MgCu2Sn (space group P4/mmm); DFT-LDA; formation energy: -0.03 eV atom⁻¹